First-principles data

Formula & Space group & System & Theory & Remark & Result \\
\hline
ordered Ga0.75Al0.25P & P-43m, no. 215 & Cr substituting for Ga (CrGa), an ordered alloy & DD-RSH-CAM & - & distance from the Cr atom to its nearest neighbour, P (charge +1) 2.36 Å; displacement of the Cr atom from the lattice site (charge +1) 0.02 Å; distance from the Cr atom to its nearest neighbour, P (charge 0) 2.38 Å; displacement of the Cr atom from the lattice site (charge 0) 0.14 Å; distance from the Cr atom to its nearest neighbour, P (charge -1) 2.43 Å; displacement of the Cr atom from the lattice site (charge -1) 0.01 Å \\
hydroxylated (101) face of α-cristobalite SiO2 with 4.9 OH nm⁻² present as single silanols & - & band of the antisymmetric C-H stretch of CH2 bonded to C and Zn (mixed with the antisymmetric C-H stretch of CH3 bonded to C; one mode per cell) at the reacting site after the step Hf-O-H* + ZnEt2 → Hf-O-ZnEt* + C2H6 (earlier: HfCl4 binds at O-H and loses Cl as HCl, then H2O replaces the grafted group's Cl with OH, releasing HCl (three times)), 1.6 nm² cell & PBEsol & not checked against measurements; another conformer than in r2SCAN+rVV10; the product may have lower forms; rough, from few k-points & infrared intensity (per cell, summed over both in-plane directions) 3.4 km/mol \\
Si & - & C-Cr pair (C_Si–Cr_i), net spin 5 μB at charge +1 and 4 μB at charge 0, in a metastable form at charge +1 & HSE06 & the pair isn't bound at some charges; the carrier changes its orbital on the way; from an extrapolated curve; such barriers missed their lab check, and real ones can be far lower & classical capture barrier from the configuration-coordinate curves (electron capture at charge +1) 0.03 eV; Marcus capture barrier (electron capture at charge +1) 0.00 eV; Marcus capture barrier (hole capture at charge 0) 0.01 eV \\
EtOH adsorbed on bare diamond(100), with symmetric dimers (2×1) & - & coverage 0.99 per nm², reacted: split into C2H5O (on C) and H (on C), 1 O-H bond opened & ωB97M-V//r2SCAN+rVV10 & the same calculation in r2SCAN+rVV10 missed its lab check; other products may be lower & reactive adsorption energy from the gas (negative if exothermic) -3.64 eV \\
monoclinic P21/c HfO2 co-doped with Sc (6.25%) and W (3.12%) on the cation sublattice & - & stress-free, one quasi-random Hf29Sc2WO64 cell & r2SCAN & not checked against measurements & energy relative to the polar Pca21 phase -60.1 meV per formula unit \\
oxidative attack of aqueous H2O2, accompanied by the F⁻ ion, on the Ge–Si bond of the SiGe model cluster Ge(OH)3-SiH3 & - & 3 further explicit waters, etchant at 1 mol/L, its parts already together, an alternative to the lowest path found, multistep oxidation & ωB97M-V/C-PCM//B3LYP-D4 & this method missed its lab check; ωB97M-V's barriers for Ge and SiGe are far above those from measured etch rates & Gibbs energy barrier at 25 °C (largest rise from the reactants or any minimum reached first) 95.2 kJ/mol \\
gaseous ClF5 & - & name: chlorine pentafluoride & binary-encounter-Bethe (BEB) theory on G0W0 levels//ωB97X-D3(BJ) & not checked against measurements & total electron-impact ionization cross section at 15 eV 0.0564 Å²; total electron-impact ionization cross section at 20 eV 1.02 Å²; total electron-impact ionization cross section at 30 eV 3.59 Å²; total electron-impact ionization cross section at 50 eV 6.69 Å²; total electron-impact ionization cross section at 70 eV 8.09 Å²; total electron-impact ionization cross section at 100 eV 8.80 Å² \\
Mo-O scission by HOAc (aqueous, MoO3 modeled as the cluster MoO2(OH)-OMoO2OH) & - & 3 further explicit waters, etchant at 1 mol/L, a path on which the metal first binds the new group & ωB97M-V/SMD//B3LYP-D4 & this method missed its lab check; includes the metal's uptake of water; the metal may hold too few waters; forms with a further bridge, which can be much lower, were left out & electronic energy of the reactant complex relative to the separated reactants -80.7 kJ/mol; electronic energy of the second transition state relative to the separated reactants (Mo-O forms) -68.8 kJ/mol; electronic energy of the second intermediate relative to the separated reactants (with the bond whole and a new group other than water on the metal) -88.4 kJ/mol \\
hydroxylated m-ZrO2(-111) surface with terminal OH, bridging OH and H2O coverages of 2.3, 2.3 and 2.3 nm⁻² & - & surface O atom (bonded to 3 Zr, and to Zn of the adsorbate; 1.9 Å below the adsorbate-free surface's top heavy atom) beside the adsorbed product of the step O-H* + ZnEt2 → O-ZnEt* + C2H6, coverage 0.75 per nm² & r2SCAN ΔSCF on r2SCAN+rVV10 geometries & its lab check passed, but had no case like this; the product may have lower forms & core-level O 1s binding energy (from the vacuum level of the adsorbate-free surface, calibrated to one measured line) 534.37 eV; core-level O 1s binding-energy shift (relative to the substrate's own line) -0.13 eV; initial-state part of the O 1s shift (relative to the substrate's own line) -0.25 eV; final-state (screening) part of the O 1s shift (relative to the substrate's own line) 0.12 eV \\
3-atom In nanocluster on a bare rutile TiO2(110) support & - & unreacted with the surface & PBEsol & the same calculation in r2SCAN+rVV10 missed its lab check; the program warned about an electronic state; depends on the slab's thickness & energy of the heaped or upright form less the flat-lying form 0.47 eV \\
a 4-atom Pd cluster on monolayer 1T-HfS2 & - & lowest form found, unreacted with the surface & r2SCAN+rVV10 & this method missed its lab check & binding energy per atom against isolated adatoms (positive if bound) -0.26 eV; energy to detach one atom as an isolated adatom -0.49 eV; binding energy per atom against free atoms (positive if bound) 3.41 eV \\
H_i near the SiO2/Si0.5Ge0.5(001) interface, Si0.5Ge0.5 strained to Si & - & 1.8 Å into the amorphous SiO2 from interface 1, bonded to 1 Si at charge +1, bonded to 1 Si at charge -1 & TASK & one site in one model; the same calculation in HSE06 missed its lab check & effective correlation energy U (charge 0) 0.73 eV \\
low-density non-crystalline InGaZnO4 (mass density 5.53 g/cm³) & - & O atom (of a hydroxyl; neighbours In at 2.18 Å (which has 6 O), In at 2.25 Å (6 O); H at 0.967 Å; 0.97 Å from the defect) at interstitial H (charge +1; as a hydroxyl; nearest metals In at 2.7 Å, In at 2.8 Å, In at 3.0 Å, Ga at 3.2 Å and Ga at 3.3 Å), 1 eV broadening, energy scale calibrated to ZnO's measured peak & r2SCAN with a full core hole & not checked against measurements; a learned potential made the glass; includes a lasting rearrangement of the glass & peak cross-section of the O K-edge absorption (1st of 2 peaks) 1.47 Mb; peak cross-section of the O K-edge absorption (2nd of 2 peaks) 0.77 Mb \\
4H-SiC & - & N-N pair (N_C–N_i), on the quasi-cubic site of C, net spin 1 μB at charge +1 and 0 μB at charge 0, in a metastable form at charge 0 & DD-r2SCAN & it has rearranged away from the named sites & transition level above valence band (+1/0) 1.73 eV; transition level below conduction band (+1/0) 1.78 eV \\
TaSi2 & P6222, no. 180 & brittle cleavage parallel to the (0001) crystallographic plane, C40 structure, cut between atomic planes 2.19 Å apart, with Ta and Si outermost on both sides & RPBE on rescaled r2SCAN geometries & not checked against measurements & relaxed work of separation (both faces together, in the 1×1 cell) 4.38 J/m²; rigid work of separation (both faces together, unrelaxed) 4.63 J/m²; peak traction (in rigid separation, estimated at r2SCAN's peak opening) 35.7 GPa \\
Ru & P63/mmc, no. 194 & Co replacing Ru at the coherent twin interface with (10-11) twin plane & r2SCAN & - & Bader charge of Co (on the tighter site in the fault plane) 0.15 e; distance from Co to its nearest atom (on the tighter site in the fault plane) 2.493 Å; Bader charge of Co (far from the fault) 0.19 e; distance from Co to its nearest atom (far from the fault) 2.627 Å; relaxation volume (far from the fault) -2.3 Å³ \\